formula & symmetry & theory & energy of formation [eV per atom] \\
\hline
monoclinic La4Sb2N2S & C2/m, No. 12 & r2SCAN+rVV10 & -1.7 \\
orthorhombic CaMnO(AsO4) & P212121, No. 19 & r2SCAN+U & -2.2 \\